DFT results

VIr2Se6 in C2/m by r2SCAN meta-GGA => density 8.524 g/cm³, average nearest-neighbor distance ⟨dNN⟩ 2.458 Å, cell length a 18.55 Å, b-axis lattice constant 3.664 Å, c-axis length 5.211 Å, conventional-cell β 90.75 °
orthorhombic ordered Mo0.5W0.5Se3 in #38 by r²SCAN+rVV10 => density 6.422 g/cm³, average nearest-neighbor distance ⟨dNN⟩ 2.385 Å, cell length a 4.896 Å, b-axis lattice constant 4.807 Å, c-axis length 16.56 Å, average bond length from Mo to its 5 closest atoms 2.468 Å
tetragonal Nb2VC2 in #127 by r2SCAN meta-GGA => density 7.770 g/cm³, average nearest-neighbor distance ⟨dNN⟩ 2.226 Å, cell length a 5.959 Å, c-axis length 3.139 Å, average bond length from Nb to its 4 closest atoms 2.330 Å, average bond length from V to its 4 closest atoms 2.259 Å
triclinic Sc2CrReCSi2 in #1 by DFT (PBEsol) => density 6.459 g/cm³, average nearest-neighbor distance ⟨dNN⟩ 2.164 Å, ⟨dNN⟩ for Re 1.946 Å
monoclinic W2Sb3 in #12 by r2SCAN meta-GGA => density 11.35 g/cm³, average nearest-neighbor distance ⟨dNN⟩ 2.736 Å, cell length a 14.77 Å, b-axis lattice constant 3.401 Å, c-axis length 10.60 Å, conventional-cell β 126.3 °
CoCuAu4Sn8 in P-1 by r2SCAN meta-GGA => density 9.994 g/cm³, average nearest-neighbor distance ⟨dNN⟩ 2.649 Å, cell length a 6.717 Å, b-axis lattice constant 6.783 Å, c-axis length 8.010 Å, average bond length from Co to its 8 closest atoms 2.643 Å
In3GaAl2As2Sb4 in P1 by r2SCAN meta-GGA => density 5.130 g/cm³, average nearest-neighbor distance ⟨dNN⟩ 2.577 Å, cell length a 7.573 Å, b-axis lattice constant 7.588 Å, c-axis length 7.602 Å, average bond length from Ga to its 4 closest atoms 2.621 Å
monoclinic Cu5AgAl9 in #5 by r2SCAN meta-GGA => density 5.206 g/cm³, average nearest-neighbor distance ⟨dNN⟩ 2.570 Å, cell length a 4.723 Å, b-axis lattice constant 13.32 Å, c-axis length 6.789 Å, conventional-cell β 93.12 °
orthorhombic Hf2TaRh3Zn6 in #35 by r2SCAN meta-GGA => density 11.15 g/cm³, average nearest-neighbor distance ⟨dNN⟩ 2.629 Å, cell length a 4.321 Å, b-axis lattice constant 12.99 Å, c-axis length 6.571 Å, average bond length from Ta to its 14 closest atoms 2.926 Å
Sn2BiSbS5 in Cm by r2SCAN meta-GGA => density 5.048 g/cm³, average nearest-neighbor distance ⟨dNN⟩ 2.641 Å, cell length a 12.98 Å, b-axis lattice constant 5.665 Å, c-axis length 9.137 Å, conventional-cell β 134.5 °
La2Ta4Si3GeC2 in I4mm by r2SCAN meta-GGA => density 9.227 g/cm³, average nearest-neighbor distance ⟨dNN⟩ 2.367 Å, cell length a 6.086 Å, c-axis length 11.49 Å, average bond length from Si to its 5 closest atoms 2.646 Å, average bond length from Ge to its 5 closest atoms 2.696 Å
monoclinic CoPt2Al4 in #10 by r2SCAN meta-GGA => density 9.180 g/cm³, average nearest-neighbor distance ⟨dNN⟩ 2.466 Å, cell length a 7.149 Å, b-axis lattice constant 4.152 Å, c-axis length 7.233 Å, conventional-cell β 110.2 °
Ag4SiCO6 in Pm by r2SCAN meta-GGA => density 6.261 g/cm³, average nearest-neighbor distance ⟨dNN⟩ 1.715 Å, cell length a 2.961 Å, b-axis lattice constant 10.23 Å, c-axis length 4.973 Å, conventional-cell β 92.49 °
Sr3Mn2NiO9 in P-3m1 by r2SCAN meta-GGA => density 5.809 g/cm³, average nearest-neighbor distance ⟨dNN⟩ 2.053 Å, cell length a 5.374 Å, c-axis length 6.578 Å, average bond length from Ni to its 6 closest atoms 1.899 Å, average bond length from Mn to its 6 closest atoms 1.900 Å
orthorhombic Zr4Ni3PdBi4 in #42 by r²SCAN+D3(BJ) => density 9.130 g/cm³, average nearest-neighbor distance ⟨dNN⟩ 2.631 Å, cell length a 6.518 Å, b-axis lattice constant 8.243 Å, c-axis length 20.08 Å, average bond length from Ni to its 9 closest atoms 2.672 Å
monoclinic Ga4C3 in #12 by r2SCAN meta-GGA => density 6.042 g/cm³